Simulation summary

- Langmuir–Hinshelwood reaction between Al(CH₃CH(CH₂)CH₃)3* and RuCl₄* yielding Al(CH₃CH(CH₂)CH₃)3Cl* and RuCl₃* on the Al/Ru-terminated RuAl(110) slab: harmonic transition-state theory on optB88-vdW//rev-vdW-DF2 (remark: the same calculation in rev-vdW-DF2 missed its lab check on barriers; only an estimate, as no saddle converged; further bonds break past the saddle) log10 of the forward rate constant in s⁻¹ at 200 °C, per site at unit coverages -3.6, log10 of the forward rate constant in s⁻¹ at 300 °C, per site at unit coverages -0.6, log10 of the forward rate constant in s⁻¹ at 400 °C, per site at unit coverages 1.5, log10 of the site-normalized backward rate constant in s⁻¹ at unit coverages, 300 °C 8.0
- Al(C₂H₅)F(ads) → AlF(ads) + C₂H₅(ads) on NiAl(100) with Al termination: harmonic transition-state theory on rev-vdW-DF2 (remark: this method missed its lab check on barriers) log10(k1/s⁻¹), forward step, T = 200 °C 7.9, log10(k1/s⁻¹), forward step, T = 300 °C 8.7, log10(k1/s⁻¹), forward step, T = 400 °C 9.2, log10 of the site-normalized backward rate constant in s⁻¹ at unit coverages, 300 °C 5.2
- N₂O(ads) → NO(ads) + N(ads) on Ir(111) at a CH₂CHCH₂ precoverage of 2.9 nm⁻², 1.03 nm² surface supercell: harmonic transition-state theory on rev-vdW-DF2 (remark: this method missed its lab check on clean surfaces' barriers; the barrier may be far too high, as the path may not begin at the reactant's lowest pose) log10(k1/s⁻¹), forward step, T = 200 °C 4.9, log10(k1/s⁻¹), forward step, T = 300 °C 6.2, log10(k1/s⁻¹), forward step, T = 400 °C 7.2, log10 of the site-normalized backward rate constant in s⁻¹ at unit coverages, 300 °C -3.6, log10 of the reactive sticking coefficient at 300 °C, neglecting site blocking by the layer -1.9
- Rh(acac)(CO)* dissociation on Rh(100) (forming Rh(CO)* + acac*), acac: acetylacetonate: harmonic transition-state theory on r2SCAN+rVV10//rev-vdW-DF2 (remark: the same calculation in rev-vdW-DF2 missed its lab check on barriers) log10(k1/s⁻¹), forward step, T = 200 °C 4.8, log10(k1/s⁻¹), forward step, T = 300 °C 6.2, log10(k1/s⁻¹), forward step, T = 400 °C 7.2, log10 of the site-normalized backward rate constant in s⁻¹ at unit coverages, 300 °C 9.3